{"compound": "monoclinic hafnium oxide", "space_group": "P21/c", "system": "complex formed by S replacing O and Ca replacing Hf, charge +1, spin 1/2, on the O site with 3 Hf at a mean 2.08 Å, about C1 symmetry, nucleus: Ca with 6 O at 2.15 to 2.42 Å and 1 S at 2.68 Å, part of the defect, 2.68 Å from the atom with the most spin", "method": "DD-PBE0 on HSE06 geometries", "remark": "this charge is never the stable one; the isotropic part lacks core polarization", "isotropic ⁴³Ca hyperfine coupling a [MHz]": -0.26, "anisotropic ⁴³Ca hyperfine constant b (A∥ = a + 2b) [MHz]": -0.95}
{"compound": "4H-SiC", "space_group": "P63mc", "system": "C on Si's site next to F on C's site, 4H polytype, charge +2, spin 1/2, on the hexagonal site of Si and the quasi-cubic site of C, about Cs symmetry, nucleus: F with 2 Si at 1.89 Å, part of the defect, 2.7 Å from the atom with the most spin", "method": "r2SCAN on HSE06 geometries", "spin density integrated over the atom's Voronoi cell [electrons]": 0.027}